Simulation summary

We ran rev-vdW-DF2 on an ordered monolayer of the alkyne C8H6 (R-C≡CH → RCC* + ½ H2, R = phenyl) on bare Al(111) (3.63 molecules per nm², 1 per cell) (remark: this kind of calculation missed its lab check) and found that its monolayer thickness (top atom of the uncoated surface to top atom of the molecules, excluding H) is 5.8 angstrom.

When an ordered monolayer of the phosphonic acid C6H7O3P (R-PO(OH)2 → RPO3H* + ½ H2, R = phenyl) on bare (110)-oriented niobium surface (4.34 × 10¹⁴ molecules/cm², 2 per cell) is calculated with rev-vdW-DF2 (remark: this kind of calculation missed its lab check), the monolayer thickness (top atom of the uncoated surface to top atom of the molecules, excluding H) is 7.1 angstrom.

We ran rev-vdW-DF2 on an ordered monolayer of the alkyne C14H26 (R-C≡CH → RCC* + ½ H2, R = dodecyl) on bare (111)-oriented platinum surface (3.75 × 10¹⁴ molecules/cm², 1 per cell) (remark: this kind of calculation missed its lab check) and found that its monolayer thickness (top atom of the uncoated surface to top atom of the molecules, excluding H) is 12.3 angstrom.

We ran rev-vdW-DF2 on an ordered monolayer of the carboxylic acid C7H6O2 (R-COOH → RCOO* + H*, R = phenyl, H* on a surface anion) on bare tetragonal SrTiO3(001), SrO-ended (3.3 × 10¹⁴ molecules/cm², 1 per cell) (remark: this kind of calculation missed its lab check) and found that its monolayer thickness (top atom of the uncoated surface to top atom of the molecules, excluding H) is 5.1 angstrom.

When an ordered monolayer of the carboxylic acid C11H5F17O2 (R-COOH → RCOO* + ½ H2, R = 1H,1H,2H,2H-perfluorodecyl) on bare Re(0001) (3.05 molecules per nm², 1 per cell) is calculated with rev-vdW-DF2 (remark: this kind of calculation missed its lab check), the monolayer thickness (top atom of the uncoated surface to top atom of the molecules, excluding H) is 13.1 angstrom.

We ran rev-vdW-DF2 on an ordered monolayer of the sulfonic acid C8H18O3S (R-SO3H → RSO3* + H*, R = octyl, H* on a surface anion) on bare rutile SnO2(110) (2.33 molecules per nm², 1 per cell) (remark: this kind of calculation missed its lab check; sensitive to the slab's thickness) and found that its monolayer thickness (top atom of the uncoated surface to top atom of the molecules, excluding H) is 6.2 angstrom.

When an ordered monolayer of the thiol C11H25NS (R-SH → RS* + ½ H2, R = 11-aminoundecyl) on bare (100)-oriented copper surface (3.94 × 10¹⁴ molecules/cm², 1 per cell) is calculated with rev-vdW-DF2 (remark: this kind of calculation missed its lab check; without the metal adatoms that real thiolates bind), the monolayer thickness (top atom of the uncoated surface to top atom of the molecules, excluding H) is 11.9 angstrom.

When an ordered monolayer of the thiol C12H26S (R-SH → RS* + ½ H2, R = dodecyl) on bare CoSi2(111), ending in a Si-Co-Si trilayer (5.47 × 10¹⁴ molecules/cm², 2 per cell) is calculated with rev-vdW-DF2 (remark: this kind of calculation missed its lab check), the monolayer thickness (top atom of the uncoated surface to top atom of the molecules, excluding H) is 16.8 angstrom.

We ran rev-vdW-DF2 on an ordered monolayer of the thiol C6H5F9S (R-SH → RS* + H*, R = 1H,1H,2H,2H-perfluorohexyl, H* on a surface anion) on ZrO2(-111) (monoclinic, clean surface) (2.25 × 10¹⁴ molecules/cm², 1 per cell) (remark: this kind of calculation missed its lab check) and found that its monolayer thickness (top atom of the uncoated surface to top atom of the molecules, excluding H) is 6.4 angstrom.

When an ordered monolayer of the thiol C11H22S (R-SH → RS* + ½ H2, R = undec-10-enyl) on bare (111)-oriented silver surface (5.56 × 10¹⁴ molecules/cm², 2 per cell) is calculated with rev-vdW-DF2 (remark: this kind of calculation missed its lab check; without the metal adatoms that real thiolates bind), the monolayer thickness (top atom of the uncoated surface to top atom of the molecules, excluding H) is 14.9 angstrom.

When an ordered monolayer of the thiol C11H25NS (R-SH → RS* + ½ H2, R = 11-aminoundecyl) on bare RuAl(110) (5.32 molecules per nm², 2 per cell) is calculated with rev-vdW-DF2 (remark: this kind of calculation missed its lab check; r2SCAN+rVV10's magnetism here may be an artefact), the monolayer thickness (top atom of the uncoated surface to top atom of the molecules, excluding H) is 15.5 angstrom.

When an ordered monolayer of the alcohol C10H5F17O (R-OH → RO* + H*, R = 1H,1H,2H,2H-perfluorodecyl, H* on a surface anion) on clean rutile TiO2 (110) surface (2.09 × 10¹⁴ molecules/cm², 2 per cell) is calculated with rev-vdW-DF2 (remark: this kind of calculation missed its lab check; sensitive to the slab's thickness), the monolayer thickness (top atom of the uncoated surface to top atom of the molecules, excluding H) is 8.8 angstrom.